Q: What does HSE06 give for CdGeO4Sn (Pmc2_1)?
A: The average electron effective mass is 0.82 mₑ.